Simulation summary

Compound; Symmetry; Method; m*_DOS (holes, G0W0) [m0]
Zn(N₃)₂; C2, no. 5; G0W0@r2SCAN, with spin-orbit coupling where it matters, at 300 K; 2.41